{"formula": "MgHgBeS3", "sg": "Imm2", "case": "-1.5% (001) biaxial strain", "xc": "r2SCAN+rVV10", "energy relative to the unstrained cell [meV/atom]": 2.320, "mean in-plane stress, positive in tension [GPa]": -1.207}